First-principles data

## α-cristobalite SiO2(101) with 4.9 single silanols per nm², Cl atom (bonded to Al; accepting an H bond from O; one of 2 alike) of intact adsorbed AlCl3, coverage 0.61 per nm²
PBEsol ΔSCF on r²SCAN+rVV10 geometries results
remark: its lab check passed, but had no case like this
Cl 2p3/2 core-level binding energy (CLBE, from the surface's pre-adsorption vacuum level, aligned to one measured peak): 205.02 eV

## rhombohedral GaInZnO4 in R3m, no. 160, Mg dopant on a Ga site, ordered model, charge -1, no free-carrier scattering, 1e20 defects/cm³
PBEsol (partly with r²SCAN force constants) + T-matrix and Boltzmann transport results
remark: the same calculation in r2SCAN missed its lab check on dopants that give free carriers; the defect's scattering is probably a little low; the real, disordered material conducts heat much less well
mode-averaged phonon-defect scattering rate at ν = 0.5 THz: 0.0060 ns⁻¹
mode-averaged phonon-defect scattering rate at ν = 1 THz: 0.086 ns⁻¹
mode-averaged phonon-defect scattering rate at ν = 1.5 THz: 0.40 ns⁻¹
mode-averaged phonon-defect scattering rate at ν = 2 THz: 1.2 ns⁻¹
mode-averaged phonon-defect scattering rate at ν = 3 THz: 6.9 ns⁻¹
mode-averaged phonon-defect scattering rate at ν = 4 THz: 15 ns⁻¹